DFT results

Ag12Zn3Ga (P4/mmm) was studied in r2SCAN meta-GGA, where its plasma frequency equals 7.51 eV, its rms Fermi velocity equals 11.5 ×10⁵ m/s, its resistivity times mean free path equals 10.4 ×10⁻¹⁶ Ω m², its lowest plasma frequency equals 7.27 eV, its highest plasma frequency equals 7.63 eV and its resistivity times mean free path along best axis equals 10.0 ×10⁻¹⁶ Ω m².